Calculated properties

| Formula | Symmetry | Case | Theory | Remark | Configurational energy (Imm2 ordering taken as zero) [meV per atom] |
|---|---|---|---|---|---|
| SrPbHf2O6 | Pmma | Pmma order with 33% unlike pairs | HSE06 | doubtful: it includes the strain energy of another functional's geometry | 0.656 |
| Pb₂CdS₂Se | Immm | - | PET-MAD-S 1.6 (machine-learned potential) | - | 5.864 |
| Ag₃Pd₅ | C2/m | C2/m site ordering, fraction of unlike pairs = 46% | r2SCAN+D3(BJ) | doubtful: it includes the strain energy of another functional's geometry | -8.051 |
| Li₂GeTe₃ | Cm | Cm ordered phase | HSE12 | doubtful: it includes the strain energy of another functional's geometry | 115.0 |
| InPd₄BiSb₂ | Cc | - | HSE06 | doubtful: it includes the strain energy of another functional's geometry | -14.38 |
| Ge₂SnSSe₂ | C2 | C2 site ordering, fraction of unlike pairs = 56% | r2SCAN | - | -5.056 |
| SnPb₂STe₂ | C2/m | C2/m ordered phase | HSE06 | - | -0.034 |
| SbAs | C2/c | - | HSE12s | doubtful: it includes the strain energy of another functional's geometry | 14.73 |